{"compound": "S6SeSn4Te", "space_group": "P3m1, No. 156", "system": "Al-for-Sn substitution (Al_Sn) (site 4 of 4), 1 out of 16", "method": "rVV10", "mean density of states in a window of roughly ±0.4 eV centred on EF [states/eV per atom]": 0.295}
{"compound": "BCPdY", "space_group": "P4/nmm, No. 129", "method": "PET-MAD-S 1.6 (machine-learned potential)", "remark": "without LO-TO splitting", "highest phonon wavenumber at q = 0 (without LO–TO splitting) [cm-1]": 1169}
{"compound": "Co2Pd4NiPt", "space_group": "Pm", "method": "DFT-r2SCAN", "theoretical band gap [eV]": 0.00}
{"compound": "AgCl5K4", "space_group": "I4, No. 79", "method": "HLE16", "electron effective mass [m₀]": 0.87}
{"compound": "HfLaNO2", "space_group": "I2_12_12_1, No. 24", "method": "DFT-r2SCAN", "unit-cell edge length a [angstrom]": 5.856, "unit-cell parameter b [angstrom]": 5.864, "lattice constant c [angstrom]": 8.103}
{"compound": "Cs2BaI4", "space_group": "C2/m", "system": "(010) surface, 10.1 Å film", "method": "HSE12", "E_vac − E_CBM [eV]": 1.77}
{"compound": "Co4MoNbTi6", "space_group": "I4/mmm, No. 139", "method": "MACE-MPA-0 (machine-learned potential)", "volume [Å3/atom]": 14.3}
{"compound": "GaAl2BAs4", "space_group": "R3m", "system": "neutral Al vacancy (site 1 of 2), 32-atom cell, from the pure elements", "method": "MACE-MPA-0 (machine-learned potential)", "E_form [eV]": 2.83}